Computed values

Cu2HgSnTe4 (I-42m), vanadium atom occupying a Cu lattice site, 1 out of 8 by GGA-PBEsol (remark: doubtful: the moment doesn't fit the electron count, so bands are partly filled on this k-mesh) -> net spin moment of the cell 2.639 μB, largest spin moment on one atom 2.195 μB